Calculations on Li9Mn7O16 [No. 2] with r2SCAN+U yield an energy of a vacancy of O in a face of 3.30 eV.